intermetallic Ni2Cu4Al9 [No. 164] by DFT (LDA) (remark: doubtful: it includes the strain energy of another functional's geometry) → E_f -0.4 eV per atom
intermetallic Co2Pt3Ni2 [No. 107] by DFT-PBEsol → volume 13 Å3/atom
intermetallic Mg5Ag6Ga [No. 71] by DFT-r2SCAN → density 6.562 g cm⁻³, average nearest-neighbor distance 2.804 Å, lattice constant a 4.639 Å, cell parameter along the b axis 6.541 Å, c-axis lattice parameter 13.98 Å, average Ga-site bond length (14 nearest neighbors) 3.015 Å
niobium cobalt germanide NbCo3Ge2 [No. 194] by MACE-MPA-0 (machine-learned potential) → E_f -0.3 eV per atom
TaNTe [P4/nmm] by DFT (LDA) → volume 18 Å3/atom
InAl5As3P3 [P3m1] by DFT-HSE06 → theoretical bandgap energy 1.3 eV
GaSiP [No. 160] by PET-OMat-S (machine-learned potential) → volume 21 Å3/atom
Ge2HfSiO8 [No. 47] by MACE-MPA-0+D3(BJ) (machine-learned potential) → volume 10 Å3/atom
intermetallic RhSn2 [No. 225] by DFT-r2SCAN → N(E) within ~0.2 eV of EF 0.372 states/eV per atom, average Fermi velocity 8.635 10⁵ m/s, isotropic shear modulus μ (Hill approximation) 34.12 GPa, aggregate Young's modulus Y (VRH) 93.06 GPa, second-order elastic constant C11 163.3 GPa, second-order elastic constant C12 89.00 GPa
Co2Ir4GaAl [P4/mmm] by DFT-HSE06 → magnetic moment 0.6 Bohr magnetons per atom
Al4CO4 (aluminium tetraoxycarbide) [No. 36], (001) in-plane biaxial strain of +2% by LAK (remark: doubtful) → harmonic average of the effective mass of holes over crystal directions 2.237 m₀
intermetallic IrIn2 [No. 70] by DFT-HSE06 → N(E) within ~0.4 eV of EF 0.398 states/eV per atom